DFT results

pristine (010) facet of β-phase Ga2O3, surface Ga atom (bonded to 3 O, and to O of the adsorbate; 0.1 Å below the adsorbate-free surface's top heavy atom) beside intact adsorbed acetylacetone (enol), areal coverage of 0.73 per square nanometer by HSE06 ΔSCF on r2SCAN+rVV10 geometries (remark: its lab check passed, but had no case like this; the surface is metastable, as it has a lower form; at best metastable, as a reacted form is lower; a bond of the surface opens) → core-level Ga 2p3/2 binding-energy shift (relative to the substrate's own line) -0.27 eV
pristine GaAs (110) facet, surface Ga atom (bonded to 3 As, and to N of the adsorbate; 0.1 Å below the adsorbate-free surface's top heavy atom; one of 2 alike) beside the adsorbed product of the step Ti(NMe2)4 → Ti(NMe2)3* + NMe2*, areal coverage of 0.74 per square nanometer by r2SCAN ΔSCF on r2SCAN+rVV10 geometries (remark: its lab check passed, but had no case like this; the product may have lower forms) → core-level Ga 2p3/2 binding-energy shift (relative to the substrate's own line) -0.22 eV, initial-state part of the Ga 2p3/2 shift (relative to the substrate's own line) -0.54 eV, final-state (screening) part of the Ga 2p3/2 shift (relative to the substrate's own line) 0.32 eV
pristine GaN (10-10) facet, surface Ga atom (bonded to 3 N, and to Cl of the adsorbate; 0.2 Å below the adsorbate-free surface's top heavy atom) beside intact adsorbed Cl2, areal coverage of 1.01 per square nanometer by PBEsol ΔSCF on r2SCAN+rVV10 geometries (remark: its lab check passed, but had no case like this; at best metastable, as a reacted form is lower) → core-level Ga 2p3/2 binding-energy shift (relative to the substrate's own line) 0.61 eV